First-principles data

OH-terminated α-cristobalite SiO2(101) (4.9 single silanols/nm²), etch step (*O)2ZrF2 + HF(g) → (*O)ZrF3···*OH (HF adding across the Zr-O back bond; once the site has reacted with 1 HF; Zr in place of the reacting Si atom; the site also has a dative bond to *OH), 1.63 nm² supercell / r2SCAN+rVV10 / Zr-F distance of the newly formed bond in the product: 1.98 Å / O-H distance of the newly formed bond in the product: 0.98 Å
Ni(acac)2 adsorbed on Al/Ni-terminated NiAl(110), acac: acetylacetonate / detailed balance with unit sticking on r2SCAN+rVV10//rev-vdW-DF2 (remark: the same calculation in rev-vdW-DF2 missed its lab check on binding energies) / lg(k_des/s⁻¹) at T = 200 °C: -6.9 / lg(k_des/s⁻¹) at T = 300 °C: -2.7 / lg(k_des/s⁻¹) at T = 400 °C: 0.3